DFT results

According to PBEsol (partly with r2SCAN force constants) + T-matrix and Boltzmann transport, a substitutional iridium dopant (Ir_Si) in Si (charge +1, defect conc. 1E20 cm-3, w/o free-carrier scattering) (remark: the same calculation in r2SCAN missed its lab check on dopants that give free carriers; from a small supercell, whose images affect the defect strongly) has an average phonon-defect scattering rate at 1 THz due to force-constant changes only of 0.066 ns⁻¹, an average phonon-defect scattering rate at 1.5 THz due to force-constant changes only of 0.33 ns⁻¹, an average phonon-defect scattering rate at 2 THz due to force-constant changes only of 1.1 ns⁻¹, an average phonon-defect scattering rate at 3 THz due to force-constant changes only of 14 ns⁻¹, an average phonon-defect scattering rate at 4 THz due to force-constant changes only of 61 ns⁻¹ and an average phonon-defect scattering rate at 6 THz due to force-constant changes only of 71 ns⁻¹.
According to LDA + Kubo-Greenwood on PBEsol geometries, randomly located aluminum vacancy defects (V_Al) in intermetallic Al2Lu (Fd-3m) (concentration 9% on the aluminum sublattice, 5.9 per 100 sites overall, frozen ions, orientationally averaged) (remark: not checked against measurements) has a residual electrical resistivity of 84.1 μΩ·cm and a residual resistivity per unit defect concentration of 14 μΩ cm per % of sites.
According to transition-state theory on ωB97M-V//r2SCAN+rVV10, the reaction C11H19O2* + H2 → Hthd + H* at a full inhibitor layer of 2,2,6,6-tetramethyl-3,5-heptanedione (enol) (bound by Hthd + OH* → C11H19O2* + H2O; 1.4 per nm²) on amorphous SiO2 with 4.1 OH per nm² (1.45 nm² cell, gas at 10 Pa) (remark: r2SCAN+rVV10 missed its lab check on layers' densities and losses; one patch of a glass that a learned potential made; the reference surface relaxed to a lower form; the slab has a lower form) has a kB T² d ln k/dT for the reaction from the adsorbed state at 250 °C of 2.15 eV, a log10 of the surface reaction rate constant relative to the adsorbed state, k in s⁻¹, T = 250 °C of -9.8, a log10 of the back-reaction rate constant in s⁻¹ at 250 °C of -1.0, an Ea,des of the gaseous product at 250 °C (Arrhenius) of 0.89 eV, a common logarithm of k_des in s⁻¹ for the volatile product at 250 °C of 9.3 and a log10 of the reactive sticking probability at 250 °C of -23.3.
At the ωB97M-V//ωB97X-D3(BJ) level, the gas-phase dissociation In(EtCp)Me⁻ (rearranged) → InMe⁻ + EtCp (remark: not checked against measurements) shows a dissociation energy D_0 of 2.80 eV.
At the HSE06 (partly with r2SCAN force constants) + T-matrix and Boltzmann transport level, sodium at an interstitial site (Na_i) in AlN (aluminum nitride) (charge +1, defect conc. 1E20 cm-3, w/o free-carrier scattering) (remark: the same calculation in r2SCAN missed its lab check on dopants that give free carriers; the defect's scattering is probably a little low) shows an average phonon-defect scattering rate at 2 THz due to force-constant changes only of 0.15 ns⁻¹, an average phonon-defect scattering rate at 3 THz due to force-constant changes only of 0.76 ns⁻¹, an average phonon-defect scattering rate at 4 THz due to force-constant changes only of 2.4 ns⁻¹, an average phonon-defect scattering rate at 6 THz due to force-constant changes only of 21 ns⁻¹, an average phonon-defect scattering rate at 8 THz due to force-constant changes only of 94 ns⁻¹ and an average phonon-defect scattering rate at 12 THz due to force-constant changes only of 130 ns⁻¹.
At the HSE06 on r2SCAN geometries level, a Zn atom (bonded to 5 O; to 4 O without the defect; 3.52 Å from the defect) at an O vacancy (charge +2; the missing O was bonded to 1 Ga and 3 Zn; nearest metals Zn at 2.1 Å, Zn at 2.1 Å, Ga at 2.1 Å, Zn at 2.3 Å and Ga at 3.1 Å) in amorphous InGaZnO4 (remark: such values missed their lab check; a learned potential made the glass) shows a C_Q (e²qQ/h) of ⁶⁷Zn of 16.2 MHz.
At the rev-vdW-DF2 on r2SCAN+rVV10 geometries level, the reaction Si-CH3 + HCl → Si-Cl + CH4 of one molecule with one Si-CH3 bond in Si36N22C28H54 model of a-SiCN:H at 39 at% H (bond with the minimum transition-state energy among those sampled) (remark: barely checked against measurements; the glass is a bond-switching model; probably about 0.2 eV too low, to judge by coupled cluster on molecules; a higher saddle may lie on the way) shows an activation energy Ea from the lowest-energy pre-reaction state at the bond of 0.83 eV.
According to r2SCAN, Fe substituting for Sc at the (111) superlattice intrinsic stacking fault (SISF) in intermetallic Al3Sc (Pm-3m) (one half-crystal displaced by 1/3[-1-12] relative to the other) (remark: not checked against measurements; the reference site may not be converged) has a ΔE_seg (site adjacent to the fault plane, nearest position, negative = segregation favored) of -0.207 eV, an E_seg at the most stable site near the fault, negative for binding of -0.263 eV and a change in fault energy per 1% of sites, estimated for a dilute random solid solution of -3.4 mJ/m².
According to r2SCAN+rVV10, Co(CO)3(NO) on clean α-Al2O3(0001) (molecular adsorbate, areal density 0.73 nm⁻²) (remark: a bond of the surface opens) has a surface preparation energy (distortion to the adsorption geometry) of 3.29 eV, a deformation energy of the adsorbate of 2.36 eV, an interaction energy of the deformed adsorbate and surface of -6.92 eV and a non-local dispersion part of the adsorption energy of -0.42 eV.
At the LDA level, anatase TiO2 with 4 In for Ti and 2 O vacancies in 8 formula units (lowest arrangement found, stress-free, space group C2/m, the ideal anatase cell's axes a ≤ b) (remark: not checked against measurements; the anatase cell is partly reconstructed) shows a lattice parameter a of 3.571 Å, a unit-cell edge length b of 3.971 Å, a unit-cell edge length c of 10.623 Å, a formula-unit volume of 36.51 Å^3 and a maximum absolute deviation of the lattice angles α, β, γ from 90° of 13.6 °.
At the r2SCAN level, oxygen vacancy in amorphous Ga–Zn–O (Ga:Zn = 1:2) (156-atom model no. 6) (remark: a learned potential made the glass; not checked against measurements; the RPA puts such levels lower in energy; corrected for the glass's own relaxation) shows an E_CBM − ε(+2/0), each charge state in its own ground-state site of 0.10 eV.
According to B2GP-PLYP-D3(BJ)//ωB97X-D3(BJ), the gas-phase DEA reaction Al(SiCl3)Cl2 + e⁻ → Al(SiCl3)Cl⁻ + Cl (remark: not checked against measurements) has a thermodynamic threshold (T = 0 K) of 2.26 eV.
At the rev-vdW-DF2 level, Ru(cyclo[C(CHCH3)CHCHCHCH])(EtCp) adsorbed on Ru(10-11) (remark: this method missed its lab check) shows an E_form (ref. Ru(s), CH4(g), H2(g)) of 10.18 eV.
According to BEEF-vdW on rescaled rev-vdW-DF2 geometries, one Ru atom replacing one Si atom 3.1 Å under the Si-terminated (111) face of TiSi2 in the C54 structure (shortest axis a, longest axis c) (remark: the same calculation in rev-vdW-DF2 missed its lab check on pure metals; the clean surface is partly reconstructed) has an energy to replace one silicon atom with ruthenium using the elemental solids as reservoirs of 0.63 eV and an E_segr from a like site at 4.4 Å depth to this site (negative if exothermic) of -0.41 eV.
At the B2GP-PLYP-D3(BJ)//ωB97X-D3(BJ) level, the gas-phase dissociative electron attachment e⁻ + Ta(NEt2) → Ta + NEt2⁻ (remark: not checked against measurements; spin-contaminated; an atom's spin-orbit lowering may be too small) shows a thermodynamic threshold (T = 0 K) of 2.92 eV.
At the r2SCAN level, Ir (Fm-3m) (compressive loading in the [100] direction, uniaxial stress state) (remark: past the first instability in r2SCAN) shows a min. phonon freq. (10% compressive strain, small-supercell q-points, excl. Γ acoustic modes, imaginary if < 0) of -1.35 THz and a min. phonon freq. (12% compressive strain, small-supercell q-points, excl. Γ acoustic modes, imaginary if < 0) of -2.73 THz.
At the LDA level, polar orthorhombic HfO2 (space group 29) with cation-site Sb at 18.8% and compensating O vacancies on 4.69% of the O sublattice (0 GPa, Hf26Sb6O61 quasirandom supercell, single configuration) (remark: not checked against measurements) shows a Hill bulk modulus, BH of 181 GPa and an arithmetic mean of the Voigt and Reuss shear moduli of 89 GPa.
At the r2SCAN-D4/SMD//B3LYP-D4 level, the aqueous cleavage of the Si-O bond of Si(OH)-O at a corner of the prism Si6O9, on the edge between its two triangles, whose other corners bear H (a cluster model of SiO2) by acid hydrolysis with H3O⁺ (extra explicit waters: 3, etchant: 1 M, mechanism: associative) (remark: this method missed its lab check; the change with temperature is unreliable; probably too high, as the hydronium must stay beside the bond) shows a log10(k_Eyring/s⁻¹) per bond at 80 °C with 1 mol/L etchant of -3.0 and a log10(k_Eyring/s⁻¹) per bond at 160 °C with 1 mol/L etchant of -1.7.
At the G0W0 from r2SCAN + r2SCAN relaxation energies level, carbon substituting for cadmium (C_Cd) in zinc-blende CdS (F-43m) (remark: not converged with the cell's size; not checked against measurements) shows a (+2/+1) thermodynamic transition level above the valence band edge of 1.34 eV and a (+1/0) thermodynamic transition level above the valence band edge of 1.72 eV.
According to harmonic transition-state theory on rev-vdW-DF2, the reaction Al(CH3)Cl2* → AlCl2* + CH3* on Al/Ni-terminated NiAl(110) (remark: this method missed its lab check on barriers) has a log10 k_fwd (s⁻¹) at 200 °C of 5.0, a log10 k_fwd (s⁻¹) at 300 °C of 6.3, a log10 k_fwd (s⁻¹) at 400 °C of 7.2, a 300 °C reverse rate constant per site at unit coverages, log10(k/s⁻¹) of 10.3 and a log10 of the reaction probability per gas-surface collision at 300 °C of 0.0.
According to r2SCAN with semicore states, an O atom (bonded to 4 In at 2.07 to 2.30 Å) in amorphous mixed oxide of indium, gallium and zinc in the atomic proportions 10:1:1 (melt-quench model no. 2, without defects) (remark: such values missed their lab check; a learned potential made the glass) has a ¹⁷O quadrupolar coupling constant C_Q of 1.33 MHz.
At the transition-state theory on rev-vdW-DF2//r2SCAN+rVV10 level, the reaction ZnEt2 → ZnEt* + Et* (ZnEt2 = diethylzinc) on bare Mo(110) slab (cell footprint 1.12 nm², gas pressure set to 10 Pa) (remark: this method missed its lab check on sticking probabilities; the saddle may be that of another motion) shows a log10 of the site-normalized net reaction rate in s⁻¹ at 150 °C, with competing channels neglected of 4.4, a log10 of the site-normalized net reaction rate in s⁻¹ at 250 °C, with competing channels neglected of 4.3, a log10 of the site-normalized net reaction rate in s⁻¹ at 350 °C, with competing channels neglected of 4.3 and a log10 of the site-normalized net reaction rate in s⁻¹ at 450 °C, with competing channels neglected of 3.5.
At the r2SCAN+rVV10 level, tetragonal (P42/nmc) HfO2 with Ba on 3.12% of the cation sites and compensating vacancies on 1.56% of the O sites (clamped to the polar phase's (111) plane at 0% biaxial strain, in its own lowest orientation, one quasi-random Hf31BaO63 cell) (remark: the tetragonal cell is distorted, and is tetragonal only on average) shows an ECN(Ba) of 8.5, an average bond length lav of Ba of 2.628 Å, an ECN(Hf) of 6.8, an average bond length lav of Hf of 2.139 Å, an ECN(O) of 3.4 and an average bond length lav of O of 2.143 Å.
At the PBEsol ΔSCF on r2SCAN+rVV10 geometries level, a surface Al atom (bonded to 6 Ru and 4 Al, and to Cl and Mo of the adsorbate; 0.2 Å below the adsorbate-free surface's top heavy atom) beside intact adsorbed MoO2Cl2 on pristine RuAl (110) facet (coverage 1.00 × 10¹⁴ cm⁻²) (remark: its lab check passed, but had no case like this; partly dissociated, with a bond stretched by over 18%; its calibration, in a metal, may not carry over; at best metastable, as a reacted form is lower) shows an EB(Al 2p3/2) (EF = 0, calibrated to one experimental line) of 72.24 eV.
At the r2SCAN-D4//PBE0-D3(BJ) level, the gas-phase reaction P(OtBu)3 + NH3 → P(NH2)(OtBu)2 + tBuOH (remark: not checked against measurements; the barrier from the reactants' complex may be much higher) shows a ΔH^‡ at 298 K for one step, referenced to isolated reactants of 140.9 kJ mol⁻¹.
According to r2SCAN+rVV10//rev-vdW-DF2, surface decomposition of Si2H6* to SiH3SiH2* + H* on the Si termination of Mo3Si(110) (remark: not checked against measurements; an adsorbate has partly split) has a reaction energy E_rxn, non-interacting separate adsorbates of -0.48 eV.
At the RPBE//rev-vdW-DF2 level, MoF3 on Si-terminated Mo5Si3(110) (remark: the same calculation in rev-vdW-DF2 missed its lab check on binding energies) shows a harmonic Gibbs free energy of adsorption at 10 Pa and 200 °C of -0.65 eV, a harmonic Gibbs free energy of adsorption at 10 Pa and 300 °C of -0.36 eV and a harmonic Gibbs free energy of adsorption at 10 Pa and 400 °C of -0.07 eV.
At the r2SCAN+rVV10 level, a slab model of the orthorhombic Pca21 HfO2 (101) surface (free-standing, 8 cation layers) (bulk polarization along c, 1×2 supercell, OH⁻ on the positive termination and H⁺ on the negative one, each at a coverage of 3 per 73 Å² cell) (remark: not checked against measurements; includes the effect of the field from its faces' net charge) shows an excess stress per surface in the direction of the 5.01 Å cell edge (positive values tensile) of 0.73 N/m, an excess stress per surface transverse to the 5.01 Å cell edge (positive values tensile) of 6.16 N/m and a per-face excess shear stress magnitude along the 5.01 Å cell vector of 0.37 N/m.
At the r2SCAN with half a core hole level, the mean spectrum of 8 random O atoms in In2O3 in the amorphous state (pristine structure from quench run 3, 1 eV line broadening, absolute energy scale set by the measured peak of ZnO) (remark: such values missed their lab check; a learned potential made the glass) shows an O K-edge absorption onset at a cross section of 0.25 Mb of 531.23 eV, an O K-edge XAS centroid (528–548 eV) of 538.40 eV, an O K-edge NEXAFS peak position (1st of 2) of 533.4 eV and an E_peak (O K-edge XAS, 2nd of 2 peaks) of 539.6 eV.
According to B2GP-PLYP-D3(BJ)//ωB97X-D3(BJ), the gas-phase ion-pair formation e⁻ + NbEtF4 → NbEtF3⁺ + F⁻ + e⁻ (remark: not checked against measurements) has a thermodynamic threshold (T = 0 K) of 9.30 eV.
At the detailed balance with unit sticking on optB88-vdW//rev-vdW-DF2 level, adsorbed HCl on Cu(111) (remark: the same calculation in rev-vdW-DF2 missed its lab check on binding energies) shows a log10 k_des(200 °C) in s⁻¹ of 11.3, a log10 k_des(300 °C) in s⁻¹ of 11.6 and a log10 k_des(400 °C) in s⁻¹ of 11.8.
According to one-shot HSE06 on r2SCAN+rVV10 orbitals and geometries, a free-standing (010) film of 6 cation layers cut from polar orthorhombic (Pca21) ZrO2 (polar axis c, 1×2 cell, bare) (remark: not checked against measurements) has a γ_surf (mean of both faces) of 1.69 J/m², an energy difference E − Em (m: bulk monoclinic P21/c phase) of 534.9 meV per cation and a bulk energy difference ΔE, parent phase minus monoclinic (P21/c) phase of 62.4 meV per cation.